Simulation summary

[r2SCAN+rVV10] substrate-free HfO₂ film with a thickness of 8 cation layers, cut parallel to the (101) plane of the polar Pca21 crystal, c as polar axis, positive polar surface functionalized with NH₂⁻ and negative one with H⁺, areal density 1 per 36 Å² each (remark: not checked against measurements): surface energy (mean of both faces, relative to the crystal and free NH3 at 0 K) = 1.70 J/m2, relative energy (references: bulk monoclinic P21/c and free NH₃, 0 K) = 528.3 meV per cation, total energy of the corresponding bulk phase relative to the bulk m-phase (P21/c) = 44.8 meV per cation, energy of reaction of the pristine film with NH₃, per charge pair formed on its faces (negative if exothermic) = -3.030 eV
[r2SCAN ΔSCF on r2SCAN+rVV10 geometries] non-crystalline SiO₂ carrying 4.1 Si-CH₃ terminations per nm² of surface, N atom (in a molecule with no bond to the surface; bonded to H and 2 C; donating an H bond to O) of intact adsorbed imidazole, θ = 0.69 nm⁻² (remark: its lab check passed, but had no case like this; one small patch, and a learned potential made the glass): N 1s BE (vs. E_vac of the adsorbate-free surface, one-point calibration to experiment) = 405.11 eV